Relaxed structures from a DFT study of Zr on Mo's site beside an adatom of H in free-standing monolayer 2H-MoSe2

They can include metastable forms and reference structures, such as a clean host or a free molecule. Learned potentials proposed many of the starting structures, and made any amorphous part.

A slab (HMo35Se72Zr, charge +1), relaxed in r2SCAN+rVV10:
109
Lattice="19.822 0 0 -9.911 17.1663 0 0 0 19" pbc="T T F"
Se -0.009 2.022 7.141
Se -8.164 16.144 7.138
Se 3.319 1.913 7.187
Se 6.618 1.905 7.185
Se 9.909 1.908 7.187
Se 13.212 1.908 7.202
Se 16.513 1.904 7.221
Se -1.664 4.809 7.185
Se 1.665 4.792 7.195
Se 4.961 4.774 7.185
Se 8.264 4.768 7.183
Se 11.56 4.764 7.19
Se 14.858 4.772 7.191
Se -3.305 7.636 7.187
Se 0 7.642 7.182
Se 3.307 7.64 7.179
Se 6.609 7.623 7.187
Se 9.909 7.625 7.189
Se 13.215 7.627 7.187
Se -4.948 10.482 7.187
Se -1.645 10.492 7.182
Se 1.652 10.489 7.185
Se 4.949 10.48 7.188
Se 8.26 10.483 7.202
Se 11.565 10.476 7.192
Se -6.579 13.318 7.189
Se -3.29 13.341 7.182
Se 0.001 13.348 7.185
Se 3.301 13.347 7.2
Se 6.58 13.315 7.186
Se 9.909 13.341 7.219
Se -4.927 16.208 7.196
Se -1.639 16.206 7.18
Se 1.642 16.209 7.19
Se 4.909 16.201 7.184
Se 8.179 16.165 7.236
Mo 9.909 -0.002 8.848
Mo 4.967 2.864 8.845
Mo 8.26 2.865 8.845
Mo -0.006 5.748 8.848
Mo 3.318 5.749 8.844
Mo 6.614 5.717 8.845
Mo 9.91 5.719 8.847
Mo 13.209 5.725 8.849
Mo -4.953 8.581 8.847
Mo -1.65 8.592 8.845
Mo 1.654 8.584 8.845
Mo 4.955 8.579 8.847
Mo 11.564 8.572 8.849
Mo -3.293 11.437 8.845
Mo 0.003 11.443 8.845
Mo 3.299 11.433 8.85
Mo -4.932 14.283 8.848
Mo -1.647 14.302 8.845
Mo -3.272 17.161 8.845
Mo 3.338 0.015 8.851
Zr 0.098 0.051 8.86
Mo -1.661 2.932 8.861
Mo 1.685 2.88 8.851
Mo 11.554 2.857 8.851
Mo 14.862 2.875 8.86
Mo 16.507 5.735 8.85
Mo 8.255 8.573 8.851
Mo 6.588 11.423 8.86
Mo 9.924 11.428 8.86
Mo 13.224 11.422 8.851
Mo 8.2 14.189 8.879
Mo -8.21 14.259 8.862
Mo 1.642 14.302 8.85
Mo 4.953 14.301 8.861
Mo 3.281 17.157 8.861
Mo 6.474 17.161 8.878
Se 3.325 1.917 10.51
Se 6.618 1.905 10.504
Se 9.903 1.908 10.507
Se 13.201 1.914 10.512
Se 16.509 1.928 10.512
Se -1.662 4.822 10.52
Se 1.669 4.798 10.499
Se 4.961 4.774 10.503
Se 8.262 4.768 10.507
Se 11.557 4.767 10.507
Se 14.855 4.784 10.515
Se -3.303 7.64 10.507
Se 0.001 7.645 10.509
Se 3.305 7.638 10.51
Se 6.606 7.619 10.506
Se 9.909 7.621 10.508
Se 13.217 7.628 10.509
Se -4.943 10.48 10.508
Se -1.645 10.491 10.507
Se 1.648 10.485 10.507
Se 4.939 10.469 10.515
Se 8.26 10.471 10.511
Se 11.574 10.468 10.515
Se -6.567 13.313 10.518
Se -3.287 13.34 10.51
Se -0.004 13.345 10.508
Se 3.289 13.339 10.508
Se 6.559 13.292 10.545
Se 9.928 13.324 10.516
Se -4.919 16.209 10.499
Se -1.641 16.205 10.511
Se 1.628 16.205 10.514
Se 4.88 16.193 10.548
Se 8.177 16.161 10.454
Se 0 2.039 10.57
Se -8.145 16.145 10.574
H 7.791 15.936 11.862

A slab (HMo35Se72Zr, charge +1), relaxed in r2SCAN+rVV10:
109
Lattice="19.822 0 0 -9.911 17.1663 0 0 0 19" pbc="T T F"
Se 6.609 1.908 7.731
Se 9.915 1.906 7.738
Se -0.002 2.02 7.745
Se 1.661 4.835 7.717
Se 4.959 4.763 7.734
Se 8.259 4.765 7.737
Se 11.562 4.763 7.739
Se -3.306 7.637 7.732
Se 0 7.644 7.736
Se 3.311 7.642 7.737
Se 6.61 7.626 7.734
Se 9.91 7.62 7.734
Se 13.213 7.621 7.738
Se -4.944 10.475 7.727
Se -1.646 10.49 7.733
Se 1.656 10.494 7.735
Se 4.955 10.485 7.745
Se 8.252 10.479 7.75
Se 11.565 10.477 7.739
Se -6.592 13.316 7.747
Se -3.287 13.337 7.731
Se 0.01 13.347 7.737
Se -8.168 16.158 7.74
Se -4.895 16.184 7.715
Se -1.637 16.208 7.736
Se 1.652 16.209 7.749
Se 8.153 16.151 7.73
Se 3.275 1.894 7.769
Se 13.211 1.902 7.761
Se 16.511 1.887 7.808
Se -1.669 4.801 7.75
Se 14.864 4.761 7.755
Se 3.305 13.347 7.756
Se 6.598 13.334 7.783
Se 9.896 13.334 7.767
Se 4.942 16.211 7.807
Mo 6.621 0.001 9.392
Mo 9.91 0.001 9.4
Mo 13.18 0.002 9.431
Mo -1.678 2.918 9.427
Mo 4.954 2.853 9.393
Mo 8.258 2.854 9.394
Mo 11.554 2.863 9.408
Mo 14.847 2.864 9.43
Mo 1.656 2.99 9.407
Mo 0.008 5.745 9.401
Mo 3.314 5.733 9.395
Mo 6.604 5.721 9.393
Mo 9.91 5.717 9.395
Mo 13.208 5.72 9.401
Mo -3.313 5.752 9.406
Mo -4.951 8.58 9.394
Mo -1.655 8.588 9.395
Mo 1.653 8.594 9.395
Mo 4.963 8.579 9.399
Mo 8.261 8.567 9.399
Mo 11.56 8.572 9.395
Mo -6.585 11.41 9.396
Mo -3.299 11.435 9.392
Mo 0.004 11.441 9.395
Mo 3.3 11.433 9.406
Mo 6.596 11.418 9.42
Mo 9.912 11.417 9.408
Mo -4.927 14.292 9.395
Mo -1.641 14.294 9.394
Mo 1.646 14.299 9.409
Mo 4.936 14.282 9.438
Mo 11.579 14.255 9.413
Mo -6.506 17.099 9.4
Zr 9.843 17.138 9.43
Mo 8.254 14.249 9.452
Mo 6.577 17.15 9.492
Se 3.287 1.896 11.03
Se 8.257 4.764 11.05
Se 6.608 1.907 11.053
Se 9.902 1.908 11.061
Se 13.186 1.918 11.085
Se 0.019 2.042 11.098
Se 16.507 1.97 11.091
Se -1.662 4.827 11.072
Se 1.67 4.845 11.082
Se 4.961 4.763 11.052
Se 11.555 4.773 11.061
Se 14.855 4.791 11.068
Se -3.306 7.649 11.064
Se 3.309 7.639 11.054
Se 6.61 7.619 11.059
Se 9.913 7.617 11.056
Se 13.213 7.627 11.054
Se 0 7.651 11.056
Se -4.94 10.476 11.06
Se -1.649 10.491 11.053
Se 1.646 10.487 11.062
Se 4.944 10.468 11.07
Se 8.26 10.46 11.067
Se 11.577 10.466 11.057
Se -6.575 13.309 11.055
Se -3.286 13.335 11.055
Se -0.004 13.341 11.061
Se 3.277 13.324 11.079
Se 6.586 13.302 11.093
Se 9.933 13.294 11.081
Se -8.134 16.154 11.086
Se -4.885 16.183 11.073
Se -1.646 16.206 11.052
Se 1.615 16.203 11.075
Se 4.838 16.168 11.113
Se 8.334 16.072 11.285
H 6.827 16.724 11.284

A slab (HMo35Se72Zr, charge +1, net moment 2 μB), relaxed in HSE06:
109
Lattice="19.6876 0 0 -9.8438 17.05 0 0 0 19" pbc="T T F"
Se 3.291 1.896 7.716
Se 6.57 1.898 7.686
Se 9.843 1.898 7.67
Se 13.121 1.898 7.669
Se 16.416 1.895 7.699
Se 0.002 2.005 7.654
Se 4.929 4.739 7.684
Se 8.207 4.737 7.672
Se 11.484 4.737 7.672
Se 14.763 4.742 7.672
Se -1.647 4.788 7.663
Se 1.657 4.761 7.688
Se -3.285 7.59 7.675
Se 0.002 7.59 7.677
Se 3.283 7.586 7.671
Se 6.564 7.574 7.673
Se 9.846 7.575 7.676
Se 13.124 7.577 7.671
Se -4.919 10.416 7.683
Se -1.644 10.425 7.674
Se 1.633 10.42 7.67
Se 4.913 10.407 7.671
Se 8.204 10.409 7.676
Se 11.485 10.414 7.688
Se -6.534 13.233 7.689
Se 6.525 13.22 7.658
Se -3.284 13.266 7.694
Se -0.008 13.26 7.673
Se 3.265 13.252 7.671
Se 9.851 13.261 7.714
Se -8.091 16.032 7.681
Se 8.11 16.042 7.668
Se -4.901 16.11 7.704
Se -1.635 16.102 7.675
Se 1.625 16.101 7.667
Se 4.869 16.085 7.652
Zr 0.05 0.012 9.343
Mo 6.595 0.002 9.341
Mo 9.844 0.003 9.324
Mo 8.213 2.847 9.328
Mo 11.484 2.841 9.321
Mo 14.757 2.848 9.324
Mo -1.652 2.942 9.336
Mo 4.938 2.851 9.346
Mo -3.288 5.698 9.327
Mo -0.002 5.703 9.333
Mo 3.292 5.709 9.334
Mo 6.572 5.687 9.328
Mo 9.845 5.682 9.324
Mo 13.125 5.686 9.324
Mo -1.642 8.535 9.328
Mo 1.644 8.534 9.326
Mo 4.922 8.521 9.325
Mo 8.2 8.52 9.327
Mo 11.489 8.517 9.33
Mo 14.761 8.522 9.329
Mo 6.552 11.35 9.326
Mo -6.553 11.352 9.345
Mo -3.277 11.363 9.335
Mo -0.003 11.368 9.326
Mo 3.272 11.36 9.323
Mo 9.836 11.351 9.34
Mo 8.125 14.135 9.335
Mo -1.634 14.212 9.333
Mo 1.631 14.207 9.322
Mo 4.906 14.197 9.323
Mo 3.263 17.046 9.32
Mo 6.462 17.013 9.326
Mo 3.343 0.017 9.383
Mo 1.677 2.887 9.355
Mo -8.143 14.126 9.371
Mo -4.918 14.207 9.356
Se 3.308 1.931 11.011
Se 6.588 1.905 10.989
Se 9.85 1.898 10.977
Se 13.118 1.896 10.973
Se 16.405 1.895 10.957
Se -0.003 2.038 11.043
Se 8.211 4.74 10.98
Se 11.484 4.735 10.973
Se 14.759 4.74 10.977
Se -1.654 4.796 11.001
Se 1.658 4.783 10.993
Se 4.936 4.756 10.985
Se -3.285 7.588 10.98
Se 0.002 7.597 10.981
Se 3.285 7.594 10.985
Se 6.563 7.576 10.979
Se 9.843 7.57 10.977
Se 13.125 7.571 10.982
Se -4.91 10.402 10.988
Se -1.636 10.421 10.984
Se 1.636 10.423 10.979
Se 4.91 10.408 10.977
Se 8.192 10.401 10.985
Se 11.481 10.399 10.988
Se -6.513 13.198 11.029
Se 6.512 13.216 10.997
Se 9.824 13.243 10.986
Se -3.263 13.256 10.99
Se 0.002 13.259 10.981
Se 3.264 13.252 10.973
Se 8.072 16.026 11.007
Se -4.847 16.109 11.015
Se -1.615 16.102 10.989
Se 1.629 16.101 10.975
Se 4.86 16.085 10.993
Se -7.951 15.969 11.173
H -9.314 16.717 11.348

A slab (HMo35Se72Zr, charge +1), relaxed in HSE06:
109
Lattice="19.6876 0 0 -9.8438 17.05 0 0 0 19" pbc="T T F"
Se -1.646 4.804 7.636
Se -8.107 16.047 7.64
Se 4.86 16.073 7.636
Se 3.296 1.897 7.698
Se 6.572 1.897 7.674
Se 9.843 1.896 7.66
Se 13.126 1.896 7.66
Se 16.437 1.877 7.701
Se 0 2.003 7.674
Se 4.93 4.739 7.674
Se 8.207 4.738 7.661
Se 11.486 4.735 7.663
Se 14.765 4.734 7.66
Se 1.661 4.764 7.676
Se -3.286 7.59 7.664
Se 0.003 7.595 7.663
Se 3.286 7.591 7.657
Se 6.566 7.576 7.664
Se 9.844 7.573 7.661
Se 13.123 7.578 7.659
Se -4.92 10.418 7.666
Se -1.645 10.429 7.66
Se 1.636 10.422 7.661
Se 4.913 10.409 7.657
Se 8.204 10.411 7.674
Se 11.487 10.409 7.674
Se -6.565 13.247 7.7
Se 3.268 13.25 7.664
Se 6.548 13.229 7.676
Se 9.849 13.246 7.698
Se -3.289 13.266 7.678
Se -0.011 13.26 7.661
Se 8.109 16.048 7.674
Se -4.911 16.112 7.7
Se -1.639 16.101 7.666
Se 1.627 16.1 7.664
Mo 6.591 0.005 9.331
Mo 9.842 0.004 9.315
Mo 13.118 -0.001 9.313
Mo 4.94 2.847 9.335
Mo 8.214 2.849 9.318
Mo 11.486 2.835 9.312
Mo 14.766 2.841 9.314
Mo 1.691 2.887 9.342
Mo -1.637 2.982 9.324
Mo -3.284 5.69 9.313
Mo -0.008 5.704 9.319
Mo 3.294 5.716 9.321
Mo 6.572 5.685 9.317
Mo 9.846 5.682 9.313
Mo 13.131 5.685 9.311
Mo -1.641 8.54 9.313
Mo 1.646 8.533 9.314
Mo 4.92 8.526 9.315
Mo 8.206 8.515 9.317
Mo 11.483 8.512 9.318
Mo 14.761 8.524 9.315
Mo 6.54 11.339 9.321
Mo 9.848 11.348 9.335
Mo 13.135 11.339 9.331
Mo -3.281 11.365 9.321
Mo -0.005 11.369 9.314
Mo 3.277 11.358 9.314
Mo 8.189 14.142 9.342
Mo -4.916 14.205 9.341
Mo -1.639 14.209 9.322
Mo 1.628 14.201 9.314
Mo 4.899 14.205 9.319
Mo 6.443 16.976 9.324
Mo 3.316 0.024 9.368
Mo 11.481 14.166 9.368
Zr -9.77 17.007 9.358
Se 16.427 1.883 10.937
Se 3.312 1.93 11.002
Se 6.59 1.904 10.98
Se 9.849 1.897 10.968
Se 13.124 1.897 10.965
Se -0.006 2.05 11.011
Se 8.212 4.741 10.969
Se 11.487 4.735 10.96
Se 14.762 4.735 10.965
Se -1.653 4.816 11
Se 1.66 4.788 10.978
Se 4.935 4.755 10.972
Se -3.285 7.589 10.962
Se 0.002 7.6 10.967
Se 3.285 7.597 10.975
Se 6.565 7.576 10.967
Se 9.844 7.568 10.969
Se 13.125 7.572 10.968
Se -4.91 10.403 10.977
Se -1.639 10.424 10.971
Se 1.636 10.422 10.966
Se 4.907 10.406 10.975
Se 8.193 10.398 10.972
Se 11.489 10.391 10.98
Se -6.537 13.204 10.995
Se 3.263 13.248 10.967
Se 6.528 13.218 10.978
Se 9.828 13.216 11.002
Se -3.27 13.254 10.98
Se -0.003 13.257 10.971
Se 8.066 16.03 11.011
Se -4.861 16.109 10.995
Se -1.621 16.1 10.977
Se 1.629 16.1 10.962
Se 4.846 16.073 11
Se -7.971 15.968 11.174
H -9.321 16.744 11.364

A slab (HMo35Se72Zr, charge +1), relaxed in HSE06:
109
Lattice="19.6876 0 0 -9.8438 17.05 0 0 0 19" pbc="T T F"
Se 3.291 1.894 7.717
Se 6.57 1.897 7.687
Se 9.843 1.897 7.671
Se 13.121 1.897 7.67
Se 16.416 1.894 7.699
Se 0.002 2.003 7.654
Se 4.929 4.738 7.685
Se 8.207 4.737 7.673
Se 11.484 4.737 7.672
Se 14.763 4.742 7.672
Se -1.647 4.787 7.664
Se 1.657 4.76 7.689
Se -3.284 7.589 7.676
Se 0.002 7.59 7.678
Se 3.283 7.585 7.672
Se 6.564 7.573 7.673
Se 9.846 7.575 7.677
Se 13.125 7.577 7.672
Se -4.918 10.416 7.684
Se -1.643 10.424 7.675
Se 1.634 10.419 7.671
Se 4.914 10.407 7.672
Se 8.205 10.409 7.678
Se 11.486 10.414 7.688
Se -6.535 13.234 7.689
Se 6.526 13.221 7.659
Se -3.284 13.265 7.694
Se -0.007 13.259 7.673
Se 3.266 13.252 7.672
Se 9.851 13.262 7.715
Se -8.091 16.032 7.681
Se 8.113 16.042 7.667
Se -4.901 16.109 7.705
Se -1.634 16.101 7.675
Se 1.626 16.101 7.668
Se 4.871 16.085 7.652
Zr 0.05 0.01 9.344
Mo 6.595 0.001 9.341
Mo 9.845 0.003 9.324
Mo 8.213 2.847 9.329
Mo 11.484 2.84 9.322
Mo 14.759 2.848 9.324
Mo -1.651 2.939 9.337
Mo 4.938 2.85 9.347
Mo -3.288 5.697 9.328
Mo -0.002 5.702 9.334
Mo 3.293 5.708 9.334
Mo 6.572 5.686 9.328
Mo 9.846 5.681 9.325
Mo 13.125 5.686 9.325
Mo -1.641 8.535 9.329
Mo 1.645 8.533 9.327
Mo 4.922 8.521 9.326
Mo 8.201 8.52 9.328
Mo 11.49 8.517 9.331
Mo 14.761 8.522 9.33
Mo 6.552 11.35 9.327
Mo -6.553 11.352 9.345
Mo -3.276 11.362 9.336
Mo -0.002 11.367 9.327
Mo 3.273 11.359 9.323
Mo 9.838 11.352 9.341
Mo 8.126 14.133 9.336
Mo -1.634 14.211 9.333
Mo 1.632 14.207 9.323
Mo 4.908 14.197 9.324
Mo 3.263 17.046 9.321
Mo 6.462 17.014 9.327
Mo 3.343 0.016 9.383
Mo 1.676 2.885 9.355
Mo -8.143 14.127 9.372
Mo -4.917 14.206 9.356
Se 3.308 1.929 11.011
Se 6.588 1.904 10.989
Se 9.851 1.897 10.978
Se 13.119 1.895 10.974
Se 16.405 1.893 10.959
Se -0.004 2.038 11.044
Se 8.212 4.739 10.98
Se 11.485 4.734 10.974
Se 14.759 4.74 10.978
Se -1.654 4.795 11.001
Se 1.658 4.782 10.993
Se 4.936 4.755 10.986
Se -3.284 7.588 10.98
Se 0.003 7.596 10.982
Se 3.285 7.593 10.986
Se 6.564 7.575 10.98
Se 9.844 7.57 10.978
Se 13.125 7.57 10.983
Se -4.909 10.401 10.989
Se -1.635 10.421 10.985
Se 1.637 10.422 10.98
Se 4.91 10.408 10.977
Se 8.193 10.401 10.985
Se 11.482 10.399 10.989
Se -6.513 13.198 11.03
Se 6.512 13.216 10.999
Se 9.824 13.244 10.987
Se -3.263 13.255 10.991
Se 0.003 13.258 10.981
Se 3.265 13.252 10.974
Se 8.073 16.026 11.009
Se -4.847 16.108 11.015
Se -1.615 16.101 10.989
Se 1.63 16.101 10.976
Se 4.862 16.084 10.994
Se -7.951 15.968 11.174
H -9.312 16.718 11.348

A slab (HMo35Se72Zr, net moment 1 μB), relaxed in HSE06:
109
Lattice="19.6876 0 0 -9.8438 17.05 0 0 0 19" pbc="T T F"
Se 3.289 1.892 7.709
Se 6.568 1.895 7.684
Se 9.843 1.894 7.671
Se 13.124 1.894 7.669
Se 16.423 1.884 7.705
Se 0.003 1.999 7.659
Se 4.927 4.737 7.682
Se 8.206 4.736 7.672
Se 11.486 4.735 7.671
Se 14.766 4.737 7.669
Se -1.646 4.791 7.655
Se 1.657 4.763 7.682
Se -3.284 7.591 7.67
Se 0.002 7.593 7.672
Se 3.284 7.588 7.668
Se 6.564 7.576 7.673
Se 9.845 7.575 7.672
Se 13.125 7.578 7.671
Se -4.919 10.419 7.676
Se -1.644 10.427 7.672
Se 1.635 10.422 7.67
Se 4.914 10.411 7.668
Se 8.205 10.414 7.682
Se 11.487 10.414 7.684
Se -6.56 13.246 7.705
Se 6.547 13.233 7.682
Se -3.289 13.265 7.688
Se -0.008 13.26 7.672
Se 3.269 13.251 7.672
Se 9.849 13.254 7.709
Se -8.102 16.044 7.659
Se 8.114 16.048 7.66
Se -4.908 16.107 7.704
Se -1.638 16.1 7.676
Se 1.627 16.098 7.671
Se 4.872 16.08 7.655
Mo 6.59 0.002 9.339
Mo 9.843 0 9.324
Mo 4.936 2.847 9.342
Mo 8.211 2.846 9.326
Mo 11.486 2.839 9.32
Mo 14.76 2.845 9.322
Mo -1.643 2.95 9.33
Mo 1.681 2.89 9.346
Mo -3.286 5.7 9.321
Mo -0.003 5.706 9.327
Mo 3.291 5.71 9.328
Mo 6.57 5.686 9.324
Mo 9.846 5.682 9.321
Mo 13.128 5.684 9.32
Mo -4.923 8.526 9.324
Mo -1.641 8.536 9.322
Mo 1.644 8.534 9.322
Mo 4.92 8.526 9.323
Mo 8.205 8.517 9.325
Mo 11.485 8.516 9.326
Mo 6.544 11.344 9.328
Mo 13.137 11.342 9.34
Mo -3.279 11.364 9.331
Mo -0.003 11.368 9.323
Mo 3.275 11.36 9.322
Mo 9.846 11.352 9.342
Mo 8.182 14.149 9.346
Mo -1.638 14.208 9.331
Mo 1.631 14.203 9.322
Mo 4.9 14.199 9.327
Zr -9.802 17.026 9.346
Mo 3.265 17.046 9.322
Mo 6.468 16.997 9.33
Mo 3.327 0.013 9.374
Mo -4.915 14.204 9.351
Mo 11.495 14.161 9.374
Se 16.415 1.889 10.949
Se 3.302 1.926 11.002
Se 6.584 1.903 10.986
Se 9.85 1.896 10.974
Se 13.122 1.895 10.972
Se -0.003 2.04 11.025
Se 8.21 4.74 10.975
Se 11.487 4.735 10.969
Se 14.764 4.738 10.972
Se -1.652 4.8 10.996
Se 1.657 4.783 10.984
Se 4.932 4.753 10.979
Se -3.283 7.589 10.973
Se 0.002 7.597 10.975
Se 3.284 7.594 10.979
Se 6.563 7.577 10.974
Se 9.844 7.57 10.975
Se 13.127 7.572 10.974
Se -4.909 10.404 10.985
Se -1.637 10.421 10.978
Se 1.636 10.422 10.974
Se 4.909 10.409 10.979
Se 8.194 10.402 10.979
Se 11.488 10.396 10.986
Se -6.534 13.206 11.006
Se 3.265 13.249 10.975
Se 6.53 13.224 10.985
Se 9.827 13.227 11.003
Se -3.269 13.254 10.988
Se -0.001 13.257 10.978
Se 8.077 16.032 11.025
Se -4.86 16.106 11.006
Se -1.621 16.099 10.985
Se 1.629 16.099 10.973
Se 4.861 16.08 10.996
Se -7.977 15.972 11.169
H -9.329 16.754 11.345

A slab (HMo35Se72Zr, net moment 1 μB), relaxed in HSE06:
109
Lattice="19.6876 0 0 -9.8438 17.05 0 0 0 19" pbc="T T F"
Se -8.089 16.036 7.142
Se 3.291 1.893 7.22
Se 6.57 1.893 7.211
Se 9.841 1.893 7.212
Se 13.116 1.893 7.223
Se 16.406 1.898 7.245
Se -0.003 2.02 7.179
Se 4.925 4.739 7.21
Se 8.203 4.735 7.209
Se 11.48 4.734 7.214
Se 14.757 4.741 7.212
Se -1.653 4.795 7.197
Se 1.655 4.771 7.208
Se -3.286 7.592 7.21
Se 0.002 7.594 7.207
Se 3.282 7.589 7.203
Se 6.562 7.574 7.211
Se 9.841 7.573 7.212
Se 13.122 7.577 7.212
Se -4.915 10.414 7.209
Se -1.638 10.423 7.208
Se 1.638 10.421 7.209
Se 4.911 10.407 7.21
Se 8.198 10.41 7.224
Se 11.487 10.408 7.218
Se -6.543 13.234 7.222
Se 6.539 13.223 7.218
Se 9.852 13.242 7.235
Se -3.271 13.254 7.211
Se 0 13.258 7.21
Se 3.272 13.252 7.222
Se -4.886 16.095 7.214
Se -1.631 16.096 7.209
Se 1.625 16.099 7.217
Se 4.858 16.084 7.203
Se 8.113 16.054 7.268
Zr 0.129 0.009 8.869
Mo 9.838 -0.001 8.866
Mo 4.931 2.844 8.861
Mo 8.205 2.843 8.862
Mo 11.476 2.84 8.867
Mo -1.645 2.947 8.867
Mo 1.676 2.892 8.863
Mo 14.751 2.856 8.871
Mo -3.293 5.703 8.863
Mo -0.004 5.709 8.861
Mo 3.29 5.71 8.859
Mo 6.564 5.682 8.86
Mo 9.84 5.681 8.862
Mo 13.121 5.686 8.863
Mo -4.923 8.527 8.862
Mo -1.64 8.534 8.861
Mo 1.643 8.532 8.86
Mo 4.917 8.521 8.862
Mo 8.201 8.514 8.865
Mo 11.482 8.514 8.864
Mo -6.547 11.343 8.868
Mo 6.536 11.339 8.874
Mo 9.849 11.347 8.875
Mo -3.275 11.361 8.863
Mo 0 11.366 8.862
Mo 3.276 11.355 8.866
Mo 8.17 14.095 8.891
Mo -8.178 14.162 8.878
Mo -4.901 14.197 8.867
Mo -1.633 14.203 8.864
Mo 1.63 14.203 8.868
Mo 4.905 14.202 8.876
Mo -6.506 17.047 8.868
Mo -3.255 17.045 8.863
Mo 3.255 17.042 8.877
Mo 6.416 17.027 8.884
Se 8.119 16.043 10.443
Se 3.295 1.898 10.508
Se 6.569 1.895 10.512
Se 9.836 1.895 10.516
Se 13.109 1.902 10.521
Se 16.404 1.919 10.502
Se 4.924 4.741 10.509
Se 8.201 4.736 10.512
Se 11.478 4.738 10.513
Se -1.651 4.802 10.53
Se 1.657 4.775 10.513
Se 14.756 4.75 10.518
Se -3.284 7.593 10.514
Se 0.002 7.595 10.513
Se 3.281 7.586 10.517
Se 6.559 7.57 10.513
Se 9.841 7.57 10.515
Se 13.124 7.576 10.514
Se -4.91 10.411 10.519
Se -1.637 10.421 10.515
Se 1.635 10.417 10.516
Se 4.903 10.396 10.524
Se 8.197 10.398 10.518
Se 11.494 10.399 10.519
Se -6.533 13.229 10.519
Se 3.263 13.245 10.519
Se 6.521 13.203 10.54
Se 9.868 13.224 10.528
Se -3.269 13.252 10.517
Se -0.004 13.254 10.519
Se -4.881 16.096 10.517
Se -1.634 16.096 10.519
Se 1.613 16.096 10.522
Se 0.003 2.033 10.555
Se -8.075 16.039 10.602
Se 4.841 16.079 10.558
H 7.761 15.859 11.858

A slab (HMo35Se72Zr, charge +2, net moment 1 μB), relaxed in HSE06:
109
Lattice="19.6876 0 0 -9.8438 17.05 0 0 0 19" pbc="T T F"
Se 3.283 1.89 7.713
Se 6.569 1.899 7.683
Se 9.845 1.897 7.663
Se 13.118 1.896 7.664
Se 16.41 1.892 7.691
Se 0.007 2.012 7.659
Se 4.932 4.74 7.675
Se 8.208 4.736 7.671
Se 11.483 4.736 7.666
Se 14.76 4.74 7.666
Se -1.652 4.788 7.651
Se 1.656 4.785 7.659
Se -3.288 7.59 7.666
Se 0 7.592 7.672
Se 3.287 7.586 7.67
Se 6.567 7.575 7.665
Se 9.846 7.574 7.67
Se 13.123 7.575 7.663
Se -4.92 10.412 7.675
Se -1.644 10.424 7.669
Se 1.634 10.422 7.665
Se 4.916 10.408 7.67
Se 8.204 10.407 7.674
Se 11.483 10.411 7.683
Se -6.536 13.228 7.682
Se 6.525 13.22 7.658
Se -3.284 13.262 7.693
Se -0.006 13.259 7.668
Se 3.266 13.252 7.671
Se 9.848 13.26 7.712
Se -8.078 16.032 7.698
Se 8.105 16.037 7.66
Se -4.882 16.094 7.683
Se -1.634 16.103 7.676
Se 1.626 16.101 7.666
Se 4.87 16.085 7.652
Mo 6.581 -0.001 9.339
Mo 9.845 0.008 9.323
Mo 8.216 2.84 9.325
Mo 11.481 2.84 9.318
Mo 14.755 2.845 9.32
Mo -1.664 2.946 9.328
Mo 1.674 2.945 9.341
Mo 4.931 2.853 9.34
Mo -3.288 5.698 9.32
Mo 0.002 5.695 9.326
Mo 3.289 5.695 9.327
Mo 6.568 5.69 9.324
Mo 9.847 5.682 9.32
Mo 13.124 5.686 9.319
Mo -1.647 8.533 9.322
Mo 1.643 8.536 9.322
Mo 4.929 8.52 9.322
Mo 8.2 8.516 9.324
Mo 11.49 8.514 9.326
Mo 14.758 8.519 9.323
Mo -6.552 11.349 9.34
Mo -3.279 11.357 9.331
Mo -0.003 11.367 9.323
Mo 3.272 11.357 9.322
Mo 6.554 11.35 9.327
Mo 9.836 11.351 9.338
Mo 8.128 14.132 9.338
Mo -1.631 14.208 9.331
Mo 1.629 14.206 9.322
Mo 4.909 14.198 9.325
Zr -9.822 17.045 9.335
Mo 3.264 17.048 9.32
Mo 6.463 17.015 9.327
Mo -8.142 14.11 9.374
Mo -4.924 14.208 9.355
Mo -6.447 17.047 9.377
Se 3.292 1.925 10.995
Se 6.584 1.908 10.985
Se 9.852 1.898 10.98
Se 13.116 1.897 10.973
Se 16.402 1.896 10.958
Se 0.002 2.048 11.021
Se 8.212 4.739 10.975
Se 11.485 4.735 10.971
Se 14.758 4.74 10.972
Se -1.658 4.796 10.996
Se 1.655 4.803 11.004
Se 4.937 4.755 10.984
Se -3.288 7.587 10.976
Se -0.001 7.596 10.973
Se 3.286 7.592 10.976
Se 6.565 7.576 10.982
Se 9.845 7.568 10.975
Se 13.125 7.568 10.98
Se -4.91 10.396 10.986
Se -1.637 10.418 10.981
Se 1.636 10.421 10.979
Se 4.911 10.406 10.977
Se 8.193 10.397 10.984
Se 11.482 10.395 10.985
Se -6.512 13.187 11.033
Se -3.263 13.249 10.986
Se 6.512 13.214 11.001
Se 9.823 13.238 10.991
Se 0.002 13.256 10.982
Se 3.263 13.251 10.973
Se 8.071 16.026 11.014
Se -4.83 16.095 11.032
Se -1.615 16.103 10.984
Se 1.629 16.102 10.975
Se 4.86 16.086 10.994
Se -7.93 15.948 11.173
H -9.253 16.743 11.349
